DFT results

Within ωB97M-V//ωB97X-D3(BJ), gaseous WCl5(NHtBu) (name: (tert-butylamido)pentachlorotungsten) is found to have a N 2p share of the orbital emptied by vertical ionization of 46 %, a Cl 3p share of the orbital emptied by vertical ionization of 33 %, a C 2p share of the orbital emptied by vertical ionization of 9 %, a W 5d share of the orbital emptied by vertical ionization of 9 % and a root-mean-square radius of the orbital emptied by vertical ionization of 2.1 Å.

the reaction CO* → C* + O* on Al-terminated γ-TiAl(110) precovered with 17.5 Al per nm² (1.37 nm² cell) was studied in harmonic transition-state theory on rev-vdW-DF2 (remark: this method missed its lab check on clean surfaces' barriers), where its log10 of the forward rate constant in s⁻¹ (200 °C) equals 12.0, its log10 of the forward rate constant in s⁻¹ (300 °C) equals 12.2, its log10 of the forward rate constant in s⁻¹ (400 °C) equals 12.3, its log10 of the backward rate constant in s⁻¹ (300 °C, per site at unit coverages) equals -2.9 and its log10 of the reaction probability per collision from the gas (300 °C) equals 0.0.